{"compound": "Ca2SrP2", "space_group": "P-3m1", "method": "r2SCAN+rVV10", "electric field gradient V_zz at Sr [×10²¹ V/m²]": 0.32, "asymmetry parameter of the electric field gradient at Sr": 0.00, "Sr quadrupolar coupling constant C_Q (absolute value) [MHz]": 2.37, "highest ν_NQR(Sr) [MHz]": 0.395, "electric field gradient V_zz at Ca [×10²¹ V/m²]": 1.62, "asymmetry parameter of the electric field gradient at Ca": 0.00}